Computed values

With r2SCAN, we obtain for As4 Be1 Ca1 Si2 (I-4) a bulk modulus B0 of 63 GPa.